{"formula": "GaAl2In9Te3Se9", "sg": "P31m", "xc": "PBE+D3(BJ)", "ρ [g/cc]": 5.351, "mean NN distance [Å]": 2.636, "lattice parameter a [Å]": 6.967, "lattice constant c [Å]": 16.61, "average bond length from Ga to its 4 closest atoms [Å]": 2.607, "average bond length from Al to its 4 closest atoms [Å]": 2.548}
{"formula": "ordered Na0.5Li0.5C", "sg": "Imm2", "xc": "DFT (PBE)", "ρ [g/cc]": 1.444, "mean NN distance [Å]": 1.822, "average bond length from Li to its 7 closest atoms [Å]": 2.630, "average bond length from Na to its 7 closest atoms [Å]": 2.579}
{"formula": "LaGe2TaO8", "sg": "I-4m2", "xc": "DFT (PBEsol)", "ρ [g/cc]": 6.508, "mean NN distance [Å]": 1.844, "lattice parameter a [Å]": 6.973, "lattice constant c [Å]": 6.225, "average bond length from Ge to its 4 closest atoms [Å]": 1.768}
{"formula": "AlScO3", "sg": "Imma", "xc": "r2SCAN meta-GGA", "ρ [g/cc]": 4.197, "mean NN distance [Å]": 1.914, "lattice parameter a [Å]": 5.120, "b lattice parameter [Å]": 7.393, "lattice constant c [Å]": 5.015, "average bond length from Sc to its 5 closest atoms [Å]": 2.134, "observed": "AlScO3 (perovskite, Pnma): density 4.28 g/cm³"}
{"formula": "NiW2Fe2", "sg": "Cmmm", "xc": "DFT (PBEsol)", "ρ [g/cc]": 14.53, "mean NN distance [Å]": 2.528, "lattice parameter a [Å]": 3.634, "b lattice parameter [Å]": 19.20, "lattice constant c [Å]": 3.526, "average bond length from Fe to its 8 closest atoms [Å]": 2.558}
{"formula": "VMo3Co4Si4", "sg": "P-43m", "xc": "DFT (PBE)", "ρ [g/cc]": 6.793, "mean NN distance [Å]": 2.384, "lattice parameter a [Å]": 5.517, "average bond length from V to its 4 closest atoms [Å]": 2.374, "average bond length from Mo to its 4 closest atoms [Å]": 2.394}
{"formula": "Ga2AlBNP3", "sg": "Pm", "xc": "DFT (PBEsol)", "ρ [g/cc]": 3.800, "mean NN distance [Å]": 1.967, "lattice parameter a [Å]": 6.144, "b lattice parameter [Å]": 3.479, "lattice constant c [Å]": 6.173, "lattice parameter β (conventional cell) [degrees]": 109.8}
{"formula": "ScAlN2", "sg": "P-4m2", "xc": "DFT (PBE)", "ρ [g/cc]": 3.296, "mean NN distance [Å]": 1.982, "average bond length from Al to its 4 closest atoms [Å]": 1.946, "average bond length from Sc to its 4 closest atoms [Å]": 2.088}
{"formula": "In4Ag3CuS8", "sg": "Pm", "xc": "DFT (PBEsol)", "ρ [g/cc]": 4.958, "mean NN distance [Å]": 2.395, "lattice parameter a [Å]": 6.948, "b lattice parameter [Å]": 8.055, "lattice constant c [Å]": 7.019, "lattice parameter β (conventional cell) [degrees]": 109.9}
{"formula": "TiHfMgSrO6", "sg": "Pmm2", "xc": "DFT (PBEsol)", "ρ [g/cc]": 5.529, "mean NN distance [Å]": 1.993, "lattice parameter a [Å]": 5.559, "b lattice parameter [Å]": 5.613, "lattice constant c [Å]": 4.180, "average bond length from Sr to its 12 closest atoms [Å]": 2.877}
{"formula": "TiHfSrBaO6", "sg": "Pmmm", "xc": "r2SCAN meta-GGA", "ρ [g/cc]": 6.838, "mean NN distance [Å]": 2.163, "lattice parameter a [Å]": 4.070, "b lattice parameter [Å]": 5.713, "lattice constant c [Å]": 5.717, "average bond length from Ti to its 6 closest atoms [Å]": 1.987}
{"formula": "Pt6SiGe2", "sg": "P-6", "xc": "DFT (PBEsol)", "ρ [g/cc]": 16.57, "mean NN distance [Å]": 2.463, "lattice parameter a [Å]": 6.671, "lattice constant c [Å]": 3.494, "average bond length from Ge to its 9 closest atoms [Å]": 2.614, "average bond length from Si to its 9 closest atoms [Å]": 2.567}
{"formula": "α-PbCsI3", "xc": "r2SCAN meta-GGA", "ρ [g/cc]": 4.703, "mean NN distance [Å]": 3.431, "average bond length from Pb to its 6 closest atoms [Å]": 3.169}
{"formula": "VNbTa2O10", "sg": "Pm", "xc": "DFT (PBEsol)", "ρ [g/cc]": 5.905, "mean NN distance [Å]": 1.839, "lattice parameter a [Å]": 3.900, "b lattice parameter [Å]": 3.785, "lattice constant c [Å]": 12.68, "lattice parameter β (conventional cell) [degrees]": 90.07}
{"formula": "TaHfSi4", "sg": "C2/m", "xc": "r2SCAN meta-GGA", "ρ [g/cc]": 8.421, "mean NN distance [Å]": 2.524, "lattice parameter a [Å]": 14.36, "b lattice parameter [Å]": 3.601, "lattice constant c [Å]": 7.199, "lattice parameter β (conventional cell) [degrees]": 90.05}
{"formula": "ordered Rb0.5Na0.5F", "sg": "P4/mmm", "xc": "DFT (PBEsol)", "ρ [g/cc]": 3.300, "mean NN distance [Å]": 2.635, "average bond length from Na to its 6 closest atoms [Å]": 2.641, "average bond length from Rb to its 6 closest atoms [Å]": 2.641}
{"formula": "HfZr3O8", "sg": "I-42m", "xc": "DFT (PBE)", "ρ [g/cc]": 6.976, "mean NN distance [Å]": 2.075, "lattice parameter a [Å]": 5.115, "lattice constant c [Å]": 10.56, "average bond length from Hf to its 4 closest atoms [Å]": 2.072, "average bond length from Zr to its 4 closest atoms [Å]": 2.077}
{"formula": "Nb2Br7Cl", "sg": "Cm", "xc": "PBE+D3(BJ)", "ρ [g/cc]": 4.577, "mean NN distance [Å]": 2.521, "lattice parameter a [Å]": 12.32, "b lattice parameter [Å]": 7.074, "lattice constant c [Å]": 8.680, "lattice parameter β (conventional cell) [degrees]": 131.6}
{"formula": "TiGe3N4O2", "sg": "P1", "xc": "DFT (PBEsol)", "ρ [g/cc]": 3.982, "mean NN distance [Å]": 1.809, "lattice parameter a [Å]": 5.228, "b lattice parameter [Å]": 5.628, "lattice constant c [Å]": 5.635, "average bond length from Ti to its 4 closest atoms [Å]": 1.878}
{"formula": "ordered Ti0.75Zr0.25S2", "sg": "P2/m", "xc": "PBE+D3(BJ)", "ρ [g/cc]": 3.599, "mean NN distance [Å]": 2.433, "lattice parameter a [Å]": 5.951, "b lattice parameter [Å]": 3.436, "lattice constant c [Å]": 11.08, "lattice parameter β (conventional cell) [degrees]": 90.10}
{"formula": "AlAgCu4", "sg": "Pm", "xc": "DFT (PBE)", "ρ [g/cc]": 8.034, "mean NN distance [Å]": 2.561, "lattice parameter a [Å]": 4.415, "b lattice parameter [Å]": 2.839, "lattice constant c [Å]": 6.456, "lattice parameter β (conventional cell) [degrees]": 96.47}
{"formula": "Pb2Cd3MgO8", "sg": "R-3m", "xc": "DFT-LDA", "ρ [g/cc]": 7.903, "mean NN distance [Å]": 2.115, "lattice parameter a [Å]": 6.395, "lattice constant c [Å]": 16.09, "average bond length from Cd to its 6 closest atoms [Å]": 2.258, "average bond length from Mg to its 6 closest atoms [Å]": 2.118}
{"formula": "SrLi4B2O6", "sg": "P42/mnm", "xc": "DFT (PBE)", "ρ [g/cc]": 2.712, "mean NN distance [Å]": 1.663, "lattice parameter a [Å]": 8.905, "lattice constant c [Å]": 3.598, "average bond length from Sr to its 6 closest atoms [Å]": 2.584}
{"formula": "ordered In0.5Sc0.5N", "sg": "Pmmn", "xc": "DFT-LDA", "ρ [g/cc]": 6.720, "mean NN distance [Å]": 2.222, "lattice parameter a [Å]": 3.221, "b lattice parameter [Å]": 4.534, "lattice constant c [Å]": 6.355, "average bond length from In to its 6 closest atoms [Å]": 2.294}
{"formula": "SnZrGeSi3N8", "sg": "R3m", "xc": "DFT (PBEsol)", "ρ [g/cc]": 5.528, "mean NN distance [Å]": 1.910, "lattice parameter a [Å]": 5.826, "lattice constant c [Å]": 14.68, "average bond length from Sn to its 4 closest atoms [Å]": 2.034, "average bond length from Zr to its 4 closest atoms [Å]": 2.118}
{"formula": "Al2Ga5InP6Sb2", "sg": "Pm", "xc": "DFT (PBEsol)", "ρ [g/cc]": 4.316, "mean NN distance [Å]": 2.408, "lattice parameter a [Å]": 6.906, "b lattice parameter [Å]": 4.001, "lattice constant c [Å]": 13.38, "lattice parameter β (conventional cell) [degrees]": 99.95}
{"formula": "VAgCs2O4", "sg": "Cmc21", "xc": "DFT (PBEsol)", "ρ [g/cc]": 5.041, "mean NN distance [Å]": 2.102, "lattice parameter a [Å]": 6.065, "b lattice parameter [Å]": 12.74, "lattice constant c [Å]": 8.328, "average bond length from Ag to its 4 closest atoms [Å]": 2.275}
{"formula": "GaInAl2O6", "sg": "R3", "xc": "DFT (PBEsol)", "ρ [g/cc]": 5.720, "mean NN distance [Å]": 1.911, "lattice parameter a [Å]": 5.021, "lattice constant c [Å]": 13.34, "average bond length from In to its 6 closest atoms [Å]": 2.180, "average bond length from Ga to its 6 closest atoms [Å]": 2.015}
{"formula": "Sc2Li2Te3Se", "sg": "R3m", "xc": "DFT (PBEsol)", "ρ [g/cc]": 3.882, "mean NN distance [Å]": 2.659, "lattice parameter a [Å]": 4.505, "lattice constant c [Å]": 41.30, "average bond length from Te to its 4 closest atoms [Å]": 2.731, "average bond length from Se to its 4 closest atoms [Å]": 2.647}
{"formula": "Bi3Cs4Cl3", "sg": "Cm", "xc": "r2SCAN meta-GGA", "ρ [g/cc]": 4.236, "mean NN distance [Å]": 3.231, "lattice parameter a [Å]": 11.94, "b lattice parameter [Å]": 9.768, "lattice constant c [Å]": 9.780, "lattice parameter β (conventional cell) [degrees]": 119.6}
{"formula": "luzonite-type In0.25Ga0.75P", "sg": "P-43m", "xc": "DFT (PBEsol)", "ρ [g/cc]": 4.357, "mean NN distance [Å]": 2.387, "lattice parameter a [Å]": 5.547, "average bond length from In to its 4 closest atoms [Å]": 2.499, "average bond length from Ga to its 4 closest atoms [Å]": 2.371}
{"formula": "Pd4NaKO6", "sg": "R3m", "xc": "DFT (PBE)", "ρ [g/cc]": 4.917, "mean NN distance [Å]": 2.131, "lattice parameter a [Å]": 6.195, "lattice constant c [Å]": 17.79, "average bond length from K to its 6 closest atoms [Å]": 2.667, "average bond length from Na to its 6 closest atoms [Å]": 2.622}